Calculated properties

B2GP-PLYP-D3(BJ)//ωB97X-D3(BJ) gives the gas-phase dissociative electron attachment e⁻ + SnMe(vinyl) → Sn(vinyl) + CH3⁻ (remark: not checked against measurements) a thermochemical threshold Eth(0 K) of 2.38 eV.
HSE06 gives Cd at the Ga position (Cd(Ga)) in GaAs (remark: spin-orbit coupling matters here, and is left out; may be too deep; not checked against measurements) an ε(0/1−) − Ev of 0.22 eV and an Ec − ε(0/1−) of 1.13 eV. In experiments on GaAs (zincblende, F-43m), the defect level above the valence band is 0.035 eV (for Cd, acceptor, Ga site) and the defect level above the valence band is 0.0347 eV (for Cd, acceptor).